DFT results

wurtzite-type AlN with scandium on 33.3% of the cation sites, filling adjoining basal planes sequentially, Al32Sc16N48 cell relaxed to zero stress, spatially uniform P reversal passing through the layered hexagonal configuration by LDA (remark: not checked against measurements) => transition-state energy for polarization switching, relative to the initial polar state 64.5 meV per formula unit, energy offset of the reversed-polarization state from the starting state, without dopant migration -6.0 meV per formula unit
clean (110) surface of RuAl, C atom (in CH3; bonded to 3 H, and to Al and 2 Ru of the surface) of reacted Pt(MeCp)Me3 (split into C8H12Pt (on Al and Ru), CH3 (on Al and Ru) and H (on Ru)), θ = 1.00 nm⁻² by r2SCAN ΔSCF on r2SCAN+rVV10 geometries (remark: not checked against measurements; other products may be lower) => C 1s XPS chemical shift vs. C bonded to 3 H and Pt in gas-phase (MeCp)PtMe3 (adsorbate-free surface work function added) -0.42 eV, initial-state part of the C 1s shift (relative to C bonded to 3 H and Pt in gaseous Pt(MeCp)Me3, after adding the adsorbate-free surface's work function) 2.16 eV, final-state (screening) part of the C 1s shift (relative to C bonded to 3 H and Pt in gaseous Pt(MeCp)Me3, after adding the adsorbate-free surface's work function) -2.58 eV
amorphous MoO3 with 4.1 OH per nm² (a model of molybdenum's native oxide), tris(acetylacetonato)ruthenium adsorbed, 1.46 nm² cell, gas at 10 Pa by transition-state theory on optB88-vdW//r2SCAN+rVV10 (remark: not checked against measurements; an electron probably moves on adsorption; one patch of a glass that a learned potential made; the adsorbed molecule is an ion) => log10(θ) at adsorption-desorption equilibrium for the intact molecule, 250 °C, reactions ignored 0.0
bare TiN(100) slab, inhibitor layer of 3-hexyne (bound by hexyne → C6H9* + ½ H2), surface cell area 1.78 nm², 0.6 molecules nm⁻² by r2SCAN+rVV10 (remark: its electronic state is in doubt) => mean C–Ti bond distance between adsorbate and surface 2.37 Å, mean fragment charge (Bader) for the largest adsorbed piece of a molecule -0.63 e, change in the cell's dipole moment from the uninhibited surface (positive if its positive end points outward) -0.15 e Å
atomic Cl on the Si-terminated C54-TiSi2(111) surface, axes a < b < c, 1.5 Cl atoms/nm², most stable site by rev-vdW-DF2 (remark: this method missed its lab check on pure metals; the clean surface is partly reconstructed) => adsorption energy (Cl taken from gaseous HCl minus ½ H2, negative if exothermic) -1.04 eV
single aluminum atom substituted into the copper lattice 5.4 Å beneath the (100) face by rev-vdW-DF2 (remark: this method missed its lab check on pure metals) => substitution energy E_sub (Al on the Cu site, elemental solid reference states) -0.71 eV
amorphous In-Ga-Zn oxide (In:Ga:Zn = 1:3:2), In atom (bonded to 5 O at 2.09 to 2.23 Å), defect-free, quenched sample 3 by r2SCAN (remark: such values missed their lab check, which had only other elements; a learned potential made the glass) => ¹¹⁵In quadrupolar coupling constant C_Q -118 MHz, EFG asymmetry parameter η 0.09
alpha-Al2O3, Rh in an interstitial position, N↑ − N↓ equivalent to 1 μB at q = +2 and 2 μB at q = +1 by r2SCAN (remark: such values missed their lab check) => reorganization energy in charge state +2, from the optimized geometry of charge state +1 1.46 eV, electron–phonon coupling strength (Huang–Rhys factor) in charge state +2, from the geometry of charge state +1 19, accepting-mode phonon energy ħΩ for charge state +2, along the +2/+1 configuration coordinate 68 meV, reorganization energy in charge state +1, from the optimized geometry of charge state +2 1.60 eV, electron–phonon coupling strength (Huang–Rhys factor) in charge state +1, from the geometry of charge state +2 21, accepting-mode phonon energy ħΩ for charge state +1, along the +2/+1 configuration coordinate 68 meV